Simulation summary

formula & space group & case & functional & remark & highest-frequency Γ mode without LO–TO splitting [cm-1] \\
\hline
9R Li & R-3m & +2% uniaxial strain along [0001] & MEAM (force field) & without LO-TO splitting & 220 \\